When YPt$_{2}$Pd (#123) is calculated with AM05, the average DOS within approximately ±0.2 eV of the Fermi level is 0.727 states/eV per atom and the average Fermi velocity is 3.793 10⁵ m/s.